According to r2SCAN+U+rVV10, Cu2CoBr5 [Cm, #8] has a mean Bader charge (Cu) of 0.68 e, a mean Bader charge (Co) of 1.08 e and a mean Bader charge (Br) of -0.49 e.
At the r2SCAN meta-GGA level, CaSc2AlO [P4/mmm, #123] shows a mean Bader charge (Ca) of 1.24 e, a mean Bader charge (Sc) of 1.32 e, a mean Bader charge (Al) of -2.31 e and a mean Bader charge (O) of -1.57 e.
At the r2SCAN meta-GGA level, WNiPd [Cmcm, #63] shows a mean Bader charge (W) of 0.75 e, a mean Bader charge (Ni) of -0.35 e and a mean Bader charge (Pd) of -0.40 e.
At the r2SCAN meta-GGA level, Na2Nb3Cl9 [C2/m] shows a mean Bader charge (Na) of 0.91 e, a mean Bader charge (Nb) of 1.39 e and a mean Bader charge (Cl) of -0.67 e.
At the r2SCAN meta-GGA level, IrAsSe [P213, #198] shows a mean Bader charge (Ir) of -0.03 e, a mean Bader charge (As) of 0.28 e and a mean Bader charge (Se) of -0.24 e.
According to r2SCAN+rVV10, AgTeCl5 [Cc, #9] has a mean Bader charge (Ag) of 0.63 e, a mean Bader charge (Te) of 1.82 e and a mean Bader charge (Cl) of -0.49 e.
According to r2SCAN+rVV10, PaOBr3 [C2/m, #12] has a mean Bader charge (Pa) of 2.69 e, a mean Bader charge (O) of -1.20 e and a mean Bader charge (Br) of -0.50 e.
At the r2SCAN meta-GGA level, GdTiGe [P4/nmm] shows a mean Bader charge (Gd) of 1.28 e, a mean Bader charge (Ti) of 0.86 e and a mean Bader charge (Ge) of -2.14 e.
At the r2SCAN meta-GGA level, NaBa3AuO6 [R-3c, #167] shows a mean Bader charge (Na) of 0.86 e, a mean Bader charge (Ba) of 1.56 e, a mean Bader charge (Au) of 1.55 e and a mean Bader charge (O) of -1.18 e.
According to r2SCAN meta-GGA, BaMg2F8 [C2/m, #12] has a mean Bader charge (Ba) of 1.75 e, a mean Bader charge (Mg) of 1.80 e and a mean Bader charge (F) of -0.67 e.
According to r2SCAN meta-GGA, Sr3Ga2HfO8 [P-3m1, #164] has a mean Bader charge (Sr) of 1.63 e, a mean Bader charge (Ga) of 1.89 e, a mean Bader charge (Hf) of 2.68 e and a mean Bader charge (O) of -1.42 e.
At the r2SCAN meta-GGA level, Ce3FeInS7 [P63] shows a mean Bader charge (Ce) of 1.92 e, a mean Bader charge (Fe) of 1.07 e, a mean Bader charge (In) of 1.33 e and a mean Bader charge (S) of -1.16 e.
At the r2SCAN+rVV10 level, C20H26N4O6 [P-1, #2] shows a mean Bader charge (C) of 0.37 e, a mean Bader charge (H) of 0.20 e, a mean Bader charge (O) of -1.27 e and a mean Bader charge (N) of -1.27 e.
At the r2SCAN meta-GGA level, Ba6Au3Br2 [C2/m, #12] shows a mean Bader charge (Ba) of 1.13 e, a mean Bader charge (Au) of -1.64 e and a mean Bader charge (Br) of -0.94 e.
At the r2SCAN meta-GGA level, Sc2Fe3Pt [P63/mmc] shows a mean Bader charge (Sc) of 1.50 e, a mean Bader charge (Fe) of -0.35 e and a mean Bader charge (Pt) of -1.96 e.
According to r2SCAN meta-GGA, K3Mg2CdH9 [P-3m1, #164] has a mean Bader charge (K) of 0.79 e, a mean Bader charge (Mg) of 1.65 e, a mean Bader charge (Cd) of 0.79 e and a mean Bader charge (H) of -0.72 e.